Computed values

NaRhSe2 (R3m) by DFT-HSE06 → calculated VBM–CBM gap 1.57 eV
Cd5ZnSSe5 (R3), -0.5% biaxial strain in the (0001) plane by DFT-PBEsol (remark: without LO-TO splitting) → maximum zone-center phonon frequency (no LO-TO splitting) 273 cm-1
Ti2HfSb (P4/mmm) by MACE-MPA-0 (machine-learned potential) → G_Hill 55.23 GPa, Hill Young's modulus E_H 143.9 GPa, elastic constant C11 156.6 GPa, elastic constant C12 105.4 GPa, elastic constant C13 90.00 GPa, elastic constant C33 215.0 GPa
MoPt (P4/mmm) by DFT-HSE06 → mean atomic volume 14.9 Å³/atom
Mg4Pt3AuGa2 (C2), +1% (001) biaxial strain by DFT-r2SCAN → maximum first-shell Mg–neighbour separation r_max 3.303 Å, lattice strain Δd/d_0 of the (001) planes -0.956 %
Mo2RhPt (Pmmm) by DFT-r2SCAN → mean atomic volume 14.9 Å³/atom
CsRbSn2F6 (Amm2) by DFT-HSE06 → frequency of the lowest Γ-point optical mode (negative values denote imaginary frequencies) 17.04 cm-1
TaRhAgCu (F-43m) by DFT-HSE06 → calculated VBM–CBM gap 0.00 eV
CaSn4 (I4/mmm) by DFT-r2SCAN → mean atomic volume 30.5 Å³/atom
rhombohedral BTO by TPSS → calculated minimum direct band gap 2.073 eV [expt.: BaTiO3 (tetragonal, P4mm): smallest direct gap 3.05 eV (single crystal, 298 K, from k^2 extrapolation, optical absorption edge)]
KAlS3 (Cmc2_1) by BEEF-vdW → electron band mass 0.82 m_e
ZrTaIrSi2 (F222) by MACE-MPA-0 (machine-learned potential) → mean atomic volume 16.7 Å³/atom